With rSCAN, we obtain for rhombohedral CuRu3 (R-3m, No. 166) (remark: doubtful) an average Fermi velocity of 5.214 10⁵ m/s. With DFT (PBEsol), we obtain for orthorhombic Mo2RhPt (Pmm2, No. 25) (biaxially strained by +1.6% in the (100) plane) (remark: doubtful) an average Fermi velocity of 4.080 10⁵ m/s. Calculations on hexagonal Li2Pt (P6/mmm, No. 191) with DFT (r2SCAN) yield an average Fermi velocity of 8.779 10⁵ m/s, a GH of 30.52 GPa, an isotropic Young's modulus in the Voigt–Reuss–Hill (VRH) scheme of 79.85 GPa, an elastic stiffness coefficient c11 of 99.53 GPa, an elastic stiffness coefficient c12 of 35.67 GPa and an elastic stiffness coefficient c13 of 38.71 GPa. Calculations on AuTlAsCl (P3m1) (at 2 GPa) with DFT (LDA) (remark: doubtful) yield an average Fermi velocity of 3.549 10⁵ m/s.